Simulation summary

ordered Mg0.25Cd0.125Hg0.625S (I-42m) by PBEsol+D3 (remark: doubtful: it includes the strain energy of another functional's geometry) => ΔH_mix relative to MgCd3S4 (P-4m2) and MgHg3S4 (P-4m2) 0.147 meV atom⁻¹
vanadium silicide VSi2 (I4/mmm), Pb dopant on a Si site (Pb_Si), 1 in 18 by PBEsol+DMFT => highest long-lived on-site d-electron moment in the paramagnetic (PM) phase 0.160 Bohr magnetons, maximum short-time (τ = 0) d-shell moment 1.850 Bohr magnetons
lanthanum platinum germanide La3Pt4Ge2 (C2/m), (010) facet, 8.6 Å film by r2SCAN (remark: doubtful: it includes the strain energy of another functional's geometry) => γ_surf 1.23 J/m^2
rubidium silver bromide Rb2AgBr3 (Pnma) by HSE06 => theoretical largest spacing between adjacent energy levels near the Fermi level 3.970 eV, theoretical electronic gap between occupied and empty levels 3.970 eV
ordered Ga0.4Al0.6P0.2As0.8 (Imm2), neutral Al on the As site (Al_As) (site 2 of 4), 30-atom cell by PBEsol (remark: doubtful) => total magnetization of the cell 0.339 Bohr magnetons, maximum spin magnetic moment on a single atom 0.046 Bohr magnetons
ordered MoSSe0.5Te0.5 (Pm) by rVV10 => B0 49 GPa
tungsten silicide WSi (P4/nmm), (101) facet, 11.0 Å film by HSE06 => workfunction 4.81 eV
zinc molybdenum fluoride ZnMoF6 (C2/m), sheet, 1 layer by rVV10 => cleavage energy 0.29 J/m^2
intermetallic MoIr3 (P63/mmc), (10-10) facet, 4.7 Å film by HSE06 => theoretical energy gap 0.00 eV
hafnium titanium nitride HfTi5N6 (P4/mmm), C dopant on a N site (C_N) (site 3 of 4), 1 in 24 by HSE06 => density of electronic states g(E) within roughly 0.4 eV on either side of the Fermi level 0.309 states/eV per atom
Cs2Pt3Te4 (Fmmm), neutral Cs vacancy, 36-atom cell, from the pure elements by HSE06 (remark: doubtful: it includes the strain energy of another functional's geometry) => energy of formation 2.57 eV
intermetallic BaCo2Ga5 (Immm), (100) facet, 10.1 Å film by r²SCAN+rVV10 => density of electronic states g(E) within roughly 0.2 eV on either side of the Fermi level 0.681 states/eV per atom
Pb3SnSe4 (I4/mmm), neutral Se vacancy (next to 5 Pb and 1 Sn), 32-atom cell by HSE06 => theoretical electronic gap between occupied and empty levels 0.000 eV
intermetallic FeIr4Zn, (110) film, about 8 Å thick, with Co for the outermost Fe by r2SCAN (remark: doubtful) => workfunction 5.14 eV
Ni6Ga8Al (R-3), Ge substituting for Ga (6-fold site), 1 in 16 by r2SCAN => substitutional energy 0.47 eV
intermetallic Fe7Co (I4/mmm) by PBEsol => c13 156.5 GPa, c33 303.7 GPa, c44 123.5 GPa, maximum spin magnetic moment on a single atom 2.394 Bohr magnetons, ν (Hill average) 0.290, longitudinal sound velocity vl (polycrystalline) 6.306 km s⁻¹
ordered InP0.5As0.25Sb0.25 (I-4) by HSE06 => theoretical largest spacing between adjacent energy levels near the Fermi level 0.788 eV, theoretical electronic gap between occupied and empty levels 0.788 eV
tantalum tungsten silicide TaW4Si10 (I4/mmm), Ge dopant on a Si site (Ge_Si) (site 5 of 5), 10% Ge by v2-sregTM => density of electronic states g(E) within roughly 0.4 eV on either side of the Fermi level 0.177 states/eV per atom
La2OS2 (Ibam), neutral native La interstitial (La_i), 30-atom cell, from the pure elements by PBEsol => energy of formation 2.56 eV
Hf3Ti2S5Se5 (Cm) by rVV10 => formation energy from the elements -1.38 eV per atom
SrGaSi (P-6m2), Ge substituting for Ga, 1 in 8 by r2SCAN => density of electronic states g(E) within roughly 0.4 eV on either side of the Fermi level 0.357 states/eV per atom
intermetallic Au3Zn13 (Amm2), neutral Zn vacancy defect (v_Zn) (site 3 of 7), 32-atom cell by HSEsol (remark: doubtful) => density of electronic states g(E) within roughly 0.4 eV on either side of the Fermi level 0.208 states/eV per atom
Nb2WGe2 (P4/mbm) by MACE-MPA-0 (machine-learned potential) => B0 205 GPa
iron zinc indium nitride Fe6ZnInN2 (Fm-3m), neutral Fe on the In site (Fe_In), 40-atom cell by PBEsol => average outward breathing displacement of the defect's nearest neighbours -0.067 angstrom, largest displacement of a host atom 0.067 angstrom
Mg2AlGa3S4Se4 (P1) by r2SCAN => formation energy from the elements -1.08 eV per atom
WMo6 (I4/mmm) by HISS => theoretical energy gap 0.00 eV
SnSb2Te4 (R-3m), Na dopant on a Sb site (Na_Sb), 1 in 8 by LAK => theoretical largest spacing between adjacent energy levels near the Fermi level 0.430 eV, theoretical electronic gap between occupied and empty levels 0.000 eV
scheelite-type YVO4, Gd dopant on an Y site (Gd_Y), 1 in 4 by PBEsol => length of lattice vector a 5.015 angstrom, unit-cell parameter c 11.17 angstrom, average distance from the dopant site to its 8 nearest neighbors 2.375 angstrom, atomic volume change ΔΩ/Ω0 0.772 %
calcium lanthanum nitride Ca5LaN4 (C2/m), (010) facet, 7.2 Å film by PET-OMat-S (machine-learned potential) => γ_surf 0.65 J/m^2
intermetallic Ti2NbAl5 (I4/mmm), In dopant on an Al site (In_Al) (next to 8 Al and 4 Nb), 1 in 25 by PBEsol => substitutional energy 0.84 eV
intermetallic WPt6In (P4/mmm), neutral In on the Pt site (In_Pt) (next to 4 In and 8 Pt), 32-atom cell by HSEsol => density of electronic states g(E) within roughly 0.4 eV on either side of the Fermi level 0.525 states/eV per atom
johachidolite (CaAlB3O7), Cd dopant on an Al site (Cd_Al), 1 in 4 by TASK => theoretical largest spacing between adjacent energy levels near the Fermi level 6.605 eV, theoretical electronic gap between occupied and empty levels 0.397 eV